How well do first-principles methods describe fairfieldite (Ca2Mn(PO4)2·2H2O)?

### Density
| source | value | notes |
|---|---|---|
| r2SCAN+U+rVV10 | 3.15 g/cm³ | calculated |
| r2SCAN+U | 3.11 g/cm³ | calculated |
| expt. | 3.095 g/cm³ | fairfieldite, single crystal, X-ray density, X-ray diffraction |
| expt. | 3.08 g/cm³ | fairfieldite, single crystal, measured specific gravity |